Computed values

Crystal & Symmetry & Case & Theory & Result \\
\hline
monoclinic Sc$_{2}$Sb$_{2}$Se$_{3}$Te$_{3}$ & Pm & under 4 GPa pressure & HSEsol & calculated band gap 0.53 eV \\
KAlTe2 & P42/m & -3% biaxial strain in the (001) plane & r2SCAN & hole conductivity effective mass (directional harmonic mean) 0.882 mₑ; E(ε) − E(0) 4.203 meV per atom; ⟨σ$_{∥}$⟩ (tension positive) -0.485 GPa \\
rhombohedral KSbF$_{6}$ & R$\bar{3}$ & keeping the KUF$_{6}$ lattice & PBEsol & stiffness matrix element C33 7.22 GPa; stiffness matrix element C44 5.23 GPa; Poisson's ratio (Voigt–Reuss–Hill average) 0.362; longitudinal sound speed in the polycrystalline material 1.739 km/s; v$_{t}$ (polycrystal) 0.810 km/s; elastic Debye temperature θ$_{D}$ 105.9 K \\
WPt4Ag3 & I4/mmm & on the lattice of WPt4Cu3 & HSE12s & average DOS within approximately ±0.2 eV of the Fermi level 0.306 states/eV per atom \\